In2Al2AsSb3 (Pmm2, No. 25), (100) biaxial strain, ε = +0.8% | PET-OMAD-S (machine-learned potential) | energy relative to the unstrained cell 1.081 meV/atom | mean in-plane stress, positive in tension 0.725 GPa
BiSb3Se2Te4, atomically thin sheet, uniaxial strain of -0.5% parallel to the shortest primitive vector | PET-MAD-S 1.6 (machine-learned potential) | energy relative to the unstrained cell 0.123 meV/atom | uniaxial stress, positive in tension -0.252 N/m
Ta2NbAsO10 (Amm2, No. 38), (001) biaxial strain, ε = -1.5% | PBE | energy relative to the unstrained cell 3.910 meV/atom | mean in-plane stress, positive in tension -2.556 GPa
HfSnS4 (P3m1, No. 156), (0001) biaxial strain, ε = +1% | PET-OMat-S+D3(BJ) (machine-learned potential) | energy relative to the unstrained cell 2.334 meV/atom | mean in-plane stress, positive in tension 1.656 GPa
ScAl3O6 (R3, No. 146), (0001) biaxial strain, ε = -1% | rigid-ion Morse (force field) | energy relative to the unstrained cell 3.096 meV/atom | mean in-plane stress, positive in tension -5.426 GPa
VHfCN (R3m, No. 160), uniaxial strain ε = +2% along [1-100] | PET-OMat-S (machine-learned potential) | energy relative to the unstrained cell 4.739 meV/atom | uniaxial stress, positive in tension 7.202 GPa
TiCoSi (Pnma), +1.5% uniaxial strain along [010] | PET-MAD-S 1.6 (machine-learned potential) | energy relative to the unstrained cell 1.450 meV/atom | uniaxial stress, positive in tension 2.426 GPa
GaAl3O6 (R-3), -1.5% uniaxial strain along [0001] | CHGNet 0.3.0 (machine-learned potential) | energy relative to the unstrained cell 1.821 meV/atom | uniaxial stress, positive in tension -4.191 GPa
LiTaO3 (C2/c, No. 15), (100) biaxial strain, ε = -2% | PBE | energy relative to the unstrained cell 4.200 meV/atom | mean in-plane stress, positive in tension -2.507 GPa
Pd6AlBi (P4/mmm, No. 123), [001] axis strained by -1.5%, remaining dimensions unchanged | PBEsol | energy relative to the unstrained cell 2.537 meV/atom | uniaxial stress, positive in tension -3.558 GPa
MoSe2, sheet, -2% biaxial strain in its plane | GFN1-xTB (tight binding) | energy relative to the unstrained cell 7.925 meV/atom | mean in-plane stress, positive in tension -2.014 N/m
PtAgCu2 (R-3m, No. 166), uniaxial strain ε = -0.8% along [0001] | PBE (remark: doubtful) | energy relative to the unstrained cell 0.549 meV/atom
Mn4O3S3 (R32), +1.5% biaxial strain in the (0001) plane | MACE-MPA-0 (machine-learned potential) | energy relative to the unstrained cell 2.807 meV/atom | mean in-plane stress, positive in tension 1.928 GPa
Mn4SiGe3 (R3, No. 146), (11-20) biaxial strain, ε = +3% | PET-OMat-S (machine-learned potential) | energy relative to the unstrained cell 19.02 meV/atom | mean in-plane stress, positive in tension 7.263 GPa
Cr2O3 (R-3c), +0.5% biaxial strain in the (0001) plane | rigid-ion Morse (force field) | energy relative to the unstrained cell 0.618 meV/atom | mean in-plane stress, positive in tension 2.011 GPa
Ga6AlAs7 (R3m), +3% uniaxial strain along [1-100], other dimensions held | PET-OMAD-S (machine-learned potential) | energy relative to the unstrained cell 7.448 meV/atom | uniaxial stress, positive in tension 3.406 GPa
MgZn3O4 (I-42m, No. 121), (100) biaxial strain, ε = +1.5% | PBE | energy relative to the unstrained cell 1.566 meV/atom | mean in-plane stress, positive in tension 1.407 GPa
BaSrTa2O6 (P4/mmm), +0.8% uniaxial strain along [100] | PBEsol | energy relative to the unstrained cell 0.688 meV/atom | uniaxial stress, positive in tension 2.338 GPa
FeCoPdNi (Pmmm, No. 47), uniaxial strain ε = -3% along [010] | SevenNet-l3i5 (machine-learned potential) | energy relative to the unstrained cell 3.945 meV/atom | uniaxial stress, positive in tension -3.388 GPa
tetragonal rutile SnO2, [001] axis strained by +1.5%, remaining dimensions unchanged | revPBE | energy relative to the unstrained cell 2.897 meV/atom | uniaxial stress, positive in tension 4.630 GPa
TiPtSiGe (Pmn21), +3% uniaxial strain along [100], other dimensions held | PBE | energy relative to the unstrained cell 7.804 meV/atom | uniaxial stress, positive in tension 5.359 GPa
BaCaZr2O6 (Imm2, No. 44), [100] axis strained by -2.25%, remaining dimensions unchanged | PBE (remark: doubtful) | energy relative to the unstrained cell 6.342 meV/atom
Zn3S2Te (I-4m2), -4.5% biaxial strain in the (001) plane, other dimensions held | Stillinger-Weber (force field) | energy relative to the unstrained cell 77.66 meV/atom | mean in-plane stress, positive in tension -13.46 GPa
HfTiSi2 (Pmc21), +2.4% uniaxial strain along [100] | CHGNet 0.3.0 (machine-learned potential) | energy relative to the unstrained cell 1.730 meV/atom | uniaxial stress, positive in tension 1.304 GPa